α-cristobalite SiO2(101) with 4.9 single silanols per nm², C atom (in C5H5FeO3; bonded to H, O and 2 C; one of 2 alike) of the adsorbed product of the step O-Fe(C5H5)* + O3 → O-Fe(C5H5O3)* (earlier: FeCp2 binds at O-H and loses Cp as CpH), coverage 0.61 per nm² by HSE06 ΔSCF on r2SCAN+rVV10 geometries (remark: not checked against measurements; the product may have lower forms; less sure, as electrons probably drifted into a level that the hole pulls down) -> core-level C 1s binding-energy shift (relative to C bonded to H, 2 C and Fe in gaseous FeCp2) 2.05 eV